Simulation summary

Q: What does HSE06 on r²SCAN geometries give for bulk AlAs (F-43m) in which Cd substitutes for 6.25% of the Al (N_Cd = 1.4×10²¹ cm⁻³) (periodic array of neutral dopants, at the undoped r2SCAN lattice, no spin-orbit coupling) (remark: not checked against measurements)?
A: The Fermi level below the valence band edge (undoped host with as many holes in jellium) is 0.241 eV.

Task: estimate the TASK on r²SCAN+rVV10 geometries result for Sb-doped 2H-WSe$_2$ (P63/mmc) with 1% of Se sites substituted (3.2×10²⁰ cm⁻³) (bulk layered crystal, periodic array of neutral dopants, at the undoped r2SCAN+rVV10 lattice, no spin-orbit coupling) (remark: not checked against measurements).
Answer: Fermi level below the valence band edge (undoped host with as many holes in rigid bands) 0.210 eV and density of states at the Fermi level (undoped host with as many holes in rigid bands) 2.4e+21 per eV per cm³

Task: estimate the HSE06 on r²SCAN geometries result for bulk BAs (F-43m) in which Be substitutes for 6.25% of the B (N_Be = 2.3×10²¹ cm⁻³) (periodic array of neutral dopants, at the undoped r2SCAN lattice, no spin-orbit coupling) (remark: not checked against measurements; the Fermi level is uncertain).
Answer: Fermi level below the valence band edge 0.570 eV and Fermi level below the conduction band edge 2.241 eV

Task: estimate the TASK on r²SCAN geometries result for Si$_3$Ge (P-4m2) with a substitutional Al concentration of 1.9×10²⁰/cm³ (0.521% of Si lattice sites) (ordered alloy, periodic array of neutral dopants, site beside 2 Si and 2 Ge, at the undoped r2SCAN lattice, site symmetry mm2, no spin-orbit coupling) (remark: not checked against measurements; another form is close in energy, and other methods may prefer it).
Answer: Fermi level below the valence band edge (undoped host with as many holes in jellium) 0.138 eV

Q: What does TASK on r²SCAN geometries give for GaAlAs2 (P-4m2) with Be on 6.25% of the Ga sites (6.8×10²⁰ cm⁻³) (ordered alloy, periodic array of neutral dopants, at the undoped r2SCAN lattice, no spin-orbit coupling) (remark: not checked against measurements)?
A: The Fermi level below the valence band edge (undoped host with as many holes in rigid bands) is 0.192 eV and the density of states at the Fermi level (undoped host with as many holes in rigid bands) is 5.7e+21 per eV per cm³.

Task: estimate the HSE06 on r²SCAN+rVV10 geometries result for P-doped 2H-WSe$_2$ (P63/mmc) with 2.08% of Se sites substituted (6.7×10²⁰ cm⁻³) (bulk layered crystal, periodic array of neutral dopants, at the undoped r2SCAN+rVV10 lattice, no spin-orbit coupling) (remark: not checked against measurements; the sampled k-points may miss some valleys).
Answer: Fermi level below the valence band edge (undoped host with as many holes in jellium) 0.310 eV

Task: estimate the LAK on r²SCAN geometries result for InAlP$_2$ (P-4m2) with a substitutional Be concentration of 3.4×10²⁰/cm³ (3.12% of Al lattice sites) (ordered alloy, periodic array of neutral dopants, at the undoped r2SCAN lattice, no spin-orbit coupling) (remark: not checked against measurements).
Answer: Fermi level below the valence band edge (undoped host with as many holes in rigid bands) 0.142 eV and density of states at the Fermi level (undoped host with as many holes in rigid bands) 4.5e+21 per eV per cm³